Computed values

the ligand redistribution Si(OCH$_3$)$_4$(g) + Al(CH$_3$)$_3$(g) → Si(CH$_3$)(OCH$_3$)$_3$(g) + Al(CH$_3$O)(CH$_3$)$_2$(g) was studied in r²SCAN-D4//ωB97X-D3(BJ) (remark: not checked against measurements), where its molar reaction enthalpy Δ$_r$H at T = 298 K equals -30.8 kJ mol⁻¹.
Within r²SCAN-D4//ωB97X-D3(BJ), the protonolysis reaction Al(CH$_3$)$_2$Cl(g) + N$_2$H$_4$(g) → Al(NH$_2$NH)(CH$_3$)$_2$(g) + HCl(g) is found to have a molar reaction enthalpy Δ$_r$H at T = 298 K of 69.4 kJ mol⁻¹.
the homogeneous gas-phase silylation step TaBr$_5$ + SiHCl$_3$ → Ta(SiCl$_3$)Br$_4$ + HBr was studied in ωB97M-V//ωB97X-D3(BJ) (remark: not checked against measurements), where its molar reaction enthalpy Δ$_r$H at T = 298 K equals 108.8 kJ mol⁻¹, its ΔG$_r$ at 1 bar and 100 °C equals 116.4 kJ mol⁻¹, its ΔG$_r$ at 1 bar and 200 °C equals 119.0 kJ mol⁻¹, its ΔG$_r$ at 1 bar and 300 °C equals 121.6 kJ mol⁻¹ and its ΔG$_r$ at 1 bar and 400 °C equals 124.2 kJ mol⁻¹.
Within optB88-vdW//PBE0-D3(BJ), the gas-phase reaction Al(N(CH3)2)2F → AlH(N(CH3)2)F + CH3NCH2 (remark: not checked against measurements) is found to have an enthalpy change for the reaction at 298 K of 150.8 kJ mol⁻¹.
the gas-phase reaction Ni(allyl)Cp + AlH(CH$_3$)$_2$ → NiHCp + Al(CH$_2$CHCH$_2$)(CH$_3$)$_2$ was studied in PW6B95-D3(BJ)//ωB97X-D3(BJ) (remark: not checked against measurements), where its molar reaction enthalpy Δ$_r$H at T = 298 K equals 76.4 kJ mol⁻¹.
the gas-phase reaction TiBr4 + SiH4 → TiHBr3 + SiH3Br was studied in PBE0-D3(BJ) (remark: not checked against measurements), where its ΔH(298 K) of reaction equals 96.1 kJ mol⁻¹ and its ΔS(298 K, 1 bar) for the reaction equals 36 J/(mol K).
Within CCSD(T)//ωB97X-D3(BJ), the protonolysis reaction SiF$_4$(g) + HCOOH(g) → SiF$_3$OCHO(g) + HF(g) is found to have a molar reaction enthalpy Δ$_r$H at T = 298 K of 55.0 kJ mol⁻¹.
the insertion GeCl$_4$(g) + SiCl$_2$(g) → GeCl$_3$SiCl$_3$(g) was studied in PW6B95-D3(BJ)//ωB97X-D3(BJ), where its molar reaction enthalpy Δ$_r$H at T = 298 K equals -183.9 kJ mol⁻¹.
the gas-phase reaction Al(CH3CH(CH2)CH3)2Cl → Al(CH3CH(CH2)CH3)2 + Cl was studied in RPBE//PBE0-D3(BJ) (remark: not checked against measurements), where its enthalpy change for the reaction at 298 K equals 477.5 kJ mol⁻¹.
Within CCSD(T)//PBE0-D3(BJ), the gas-phase reaction Al(CH3CH(CH2)CH3)2(Me-amd) → Al(CH3CH(CH2)CH2)(Me-amd) + CH3CH(CH3)CH3 (Me-amd: N,N'-dimethylacetamidinate) (remark: not checked against measurements) is found to have an enthalpy change for the reaction at 298 K of 93.4 kJ mol⁻¹.
Within ωB97M-V//ωB97X-D3(BJ), the protonolysis reaction AlH(CH$_3$)$_2$(g) + H$_2$O$_2$(g) → Al(CH$_3$)$_2$(OOH)(g) + H$_2$(g) is found to have a molar reaction enthalpy Δ$_r$H at T = 298 K of -143.3 kJ mol⁻¹, a ΔG$_r$ at 1 bar and 100 °C of -125.2 kJ mol⁻¹, a ΔG$_r$ at 1 bar and 200 °C of -120.9 kJ mol⁻¹, a ΔG$_r$ at 1 bar and 300 °C of -116.9 kJ mol⁻¹ and a ΔG$_r$ at 1 bar and 400 °C of -113.2 kJ mol⁻¹.
the gas-phase reaction Al(nPr)Cl2 → AlHCl2 + propene was studied in r²SCAN-D4//PBE0-D3(BJ) (remark: not checked against measurements), where its ΔH(298 K) of reaction equals 125.0 kJ mol⁻¹.
Within rev-vdW-DF2//PBE0-D3(BJ), the gas-phase reaction Al(iPr-amd)Cl2 → AlHCl2 + CH3CH(CH3)NC(CH3)NC(CH3)CH3 (iPr-amd: N,N'-diisopropylacetamidinate) (remark: not checked against measurements) is found to have an enthalpy change for the reaction at 298 K of 287.9 kJ mol⁻¹.
the gas-phase reaction Al(NEt2)3 + H2O → Al(NEt2)2(OH) + HNEt2 was studied in ωB97M-V//PBE0-D3(BJ) (remark: not checked against measurements), where its ΔH(298 K) of reaction equals -50.2 kJ mol⁻¹, its Δ$_r$G (298 K, 1 bar) equals -64 kJ mol⁻¹, its Δ$_r$G (500 K, 1 bar) equals -75 kJ mol⁻¹ and its Δ$_r$G (700 K, 1 bar) equals -86 kJ mol⁻¹.
Within ωB97M-V//PBE0-D3(BJ), the gas-phase reaction SiEt4 + H2S → SiEt3(SH) + C2H6 (remark: not checked against measurements) is found to have a ΔH(298 K) of reaction of -69.6 kJ mol⁻¹, a Δ$_r$G (298 K, 1 bar) of -73 kJ mol⁻¹, a Δ$_r$G (500 K, 1 bar) of -76 kJ mol⁻¹ and a Δ$_r$G (700 K, 1 bar) of -79 kJ mol⁻¹.
Within ωB97M(2)//PBE0-D3(BJ), the gas-phase reaction SiBr2 → SiBr + Br is found to have an enthalpy change for the reaction at 298 K of 363.2 kJ mol⁻¹.